According to transition-state theory on r²SCAN+rVV10 with PBEsol's prefactor, a single antimony atom on the (10-10) face of ruthenium (remark: this method missed its lab check on barriers; the slab's magnetism may be an artefact) has a rate per path of hopping in the second easiest direction (25 °C) of 3e-09 s⁻¹, a rate per path of hopping in the second easiest direction (100 °C) of 4.6e-05 s⁻¹, a rate per path of hopping in the second easiest direction (250 °C) of 2.7 s⁻¹ and a rate per path of hopping in the second easiest direction (400 °C) of 1200 s⁻¹.
According to transition-state theory on PBEsol with r²SCAN+rVV10's prefactor, Ti/InP(110) (single adatom, bare surface) (remark: the same calculation in r2SCAN+rVV10 missed its lab check on barriers; the adatom is only metastable, as it can enter the surface; the adatom is metastable, as it's lower once it enters or rearranges the surface; it lies within the top layers, so is no ordinary adatom; assumes that the spin changes freely along the path) has a rate per path of hopping in the second easiest direction (25 °C) of 4.5e-27 s⁻¹, a rate per path of hopping in the second easiest direction (100 °C) of 3.8e-19 s⁻¹, a rate per path of hopping in the second easiest direction (250 °C) of 4.2e-10 s⁻¹ and a rate per path of hopping in the second easiest direction (400 °C) of 4.4e-05 s⁻¹.